Computed values

When Mg3Sb2O8 (R-3m) is calculated with r2SCAN+D3(BJ), the static ε_r is 10.

We ran HSE on Ca4OS3 (Pmn21) (applied [100]–[010] shear of +3.6%) and found that its mean NN distance is 2.437 Å, its minimum distance from O to its nearest neighbors is 2.270 Å and its maximum distance from O to its first-shell neighbors is 2.344 Å.

When intermetallic V2MoFe (Fm-3m) is calculated with GGA-PBEsol, the volume per atom is 13 Å3/atom.

When La2AlInO6 (P21/c) is calculated with r2SCAN+rVV10, the calculated E_g^dir is 5.062 eV.

We ran PBEsol+D3(BJ) on PbHg4S4Se (R3m) (remark: doubtful: the gap is so narrow that the bands may be inverted) and found that its directional harmonic mean hole mass ⟨1/m_h*⟩⁻¹ is 0.677 m₀.

We ran HSE on intermetallic Nb2VMo (Fm-3m) and found that its volume per atom is 16 Å3/atom.

When hafnium germanate (I41/a) is calculated with TASK, the calculated E_g^dir is 5.869 eV.

We ran TASK on CdHgZnSe3 (Cc) and found that its conduction-band effective mass is 0.11 m₀.